DFT-LDA run on orthorhombic BaSrZn₄AlSn₃ (I2₁2₁2₁) (remark: doubtful) finished: density of electronic states g(E) within roughly 0.4 eV on either side of the Fermi level = 0.253 states/eV per atom
hybrid DFT (HSE06) run on hexagonal Ti₂NAs (P6₃/mmc) finished: density of electronic states g(E) within roughly 0.4 eV on either side of the Fermi level = 0.266 states/eV per atom
rMS-RPBEl run on tetragonal Y₂Pt₄Ga₃Si (P4̄m2) finished: density of electronic states g(E) within roughly 0.4 eV on either side of the Fermi level = 0.428 states/eV per atom
DFT (PBEsol) run on monoclinic Al₄Ir₂CoNi (C2/m) finished: density of electronic states g(E) within roughly 0.4 eV on either side of the Fermi level = 0.337 states/eV per atom
DFT (r2SCAN) run on tetragonal ScRhPt₂ (P4/mmm), neutral Vac_{Sc} center, 32-atom cell finished: density of electronic states g(E) within roughly 0.4 eV on either side of the Fermi level = 0.822 states/eV per atom
optB88-vdW run on Si4C3Ge (Pm), neutral C-on-Si antisite (next to 3 C and 1 Ge), 32-atom cell (remark: doubtful: a reported test of magnetic order or of stability may not show what is said of it) finished: density of electronic states g(E) within roughly 0.4 eV on either side of the Fermi level = 0.080 states/eV per atom
SCAN run on TaN (P-62m) finished: density of electronic states g(E) within roughly 0.4 eV on either side of the Fermi level = 0.104 states/eV per atom
DFT (PBEsol) run on Ge3Si7C2 (P3m1), neutral Si vacancy (site 7 of 7), 48-atom cell finished: density of electronic states g(E) within roughly 0.4 eV on either side of the Fermi level = 0.167 states/eV per atom
DFT-LDA run on Nb2RhAl3 (P63/mmc) (remark: doubtful: the average over energy may be far from the value at the Fermi level itself, and can even change the other way) finished: density of electronic states g(E) within roughly 0.4 eV on either side of the Fermi level = 0.550 states/eV per atom
optB88-vdW run on tetragonal Pd₄Cu₃As (I4/mmm), neutral Pd_{As} center, 32-atom cell finished: density of electronic states g(E) within roughly 0.4 eV on either side of the Fermi level = 0.399 states/eV per atom
BEEF-vdW run on rhombohedral BaCu (R3̄m), La_{Ba} center, 1 in 14 finished: density of electronic states g(E) within roughly 0.4 eV on either side of the Fermi level = 0.835 states/eV per atom
hybrid DFT (HSE06) run on monoclinic SnPt₁₅Al₈ (Cm) finished: density of electronic states g(E) within roughly 0.4 eV on either side of the Fermi level = 0.221 states/eV per atom